{"compound": "Hf1 S1 Se3 Sn1", "space_group": "P3m1", "method": "rev-vdW-DF2", "harmonic average of the effective mass of holes over crystal directions [m₀]": 0.279, "G_Hill [GPa]": 20.93, "isotropic Young's modulus in the Voigt–Reuss–Hill (VRH) scheme [GPa]": 51.51, "c11 [GPa]": 113.5, "c12 [GPa]": 26.02}
{"compound": "As1 Cs1 Na2", "space_group": "R-3m", "method": "MS-PBEl", "harmonic average of the effective mass of holes over crystal directions [m₀]": 0.317}